Computed values

With PET-OMat-S (machine-learned potential), we obtain for monoclinic PbSi₃Ge₄ (space group Pm, No. 6) a lowest optical phonon at the zone centre (negative if imaginary) of 50.08 cm⁻¹.
With BLYP, we obtain for antifluorite dimagnesium carbide a lowest optical phonon at the zone centre (negative if imaginary) of 358.4 cm⁻¹, a mean electronic relative permittivity of 8.516, a long-wavelength refractive index (mean over directions) of 2.918 and a birefringence (extraordinary less ordinary index) of 0.000.